Crystal	Space group	Method	Result
V12MoRu3	P4/mmm	DFT (r2SCAN)	ρλ along the worst axis 11.9 ×10⁻¹⁶ Ω m²
tetragonal Pt2SbSc5	I4/mcm	DFT (r2SCAN)	ρλ along the worst axis 55.7 ×10⁻¹⁶ Ω m²
orthorhombic GeLiMg	Pmmn	DFT (r2SCAN)	ρλ along the worst axis 275 ×10⁻¹⁶ Ω m²
rhombohedral AsSY2	R-3m	DFT (r2SCAN)	ρλ along the worst axis 18.3 ×10⁻¹⁶ Ω m²
rhombohedral AsBiLaY	R3m	r2SCAN+rVV10	ρλ along the worst axis 99.9 ×10⁻¹⁶ Ω m²
monoclinic La5PTe5	C2/m	r2SCAN+rVV10	ρλ along the worst axis 40.4 ×10⁻¹⁶ Ω m²
rhombohedral AgPt4	R-3m	DFT (r2SCAN)	ρλ along the worst axis 12.2 ×10⁻¹⁶ Ω m²
monoclinic Ni2Pt6Rh	C2/m	DFT (r2SCAN)	ρλ along the worst axis 20.3 ×10⁻¹⁶ Ω m²
monoclinic CoInZr3	C2/m	DFT (r2SCAN)	ρλ along the worst axis 55.2 ×10⁻¹⁶ Ω m²
orthorhombic Au5GaZn6	Cmmm	DFT (r2SCAN)	ρλ along the worst axis 12.1 ×10⁻¹⁶ Ω m²
orthorhombic Bi3O7Rh	C2221	DFT (r2SCAN)	ρλ along the worst axis 38.9 ×10⁻¹⁶ Ω m²
orthorhombic CHoRu2Si	Cmcm	DFT (r2SCAN)	ρλ along the worst axis 22.5 ×10⁻¹⁶ Ω m²
La2PtZn3	Pmm2	DFT (r2SCAN)	ρλ along the worst axis 26.8 ×10⁻¹⁶ Ω m²
orthorhombic NiPt2	Cmcm	DFT (r2SCAN)	ρλ along the worst axis 11.3 ×10⁻¹⁶ Ω m²; spin polarisation of the current -1 %
Y5Se4S	I4/mmm	DFT (r2SCAN)	ρλ along the worst axis 27.7 ×10⁻¹⁶ Ω m²
Cu5Zn4	I4/mmm	DFT (r2SCAN)	ρλ along the worst axis 7.44 ×10⁻¹⁶ Ω m²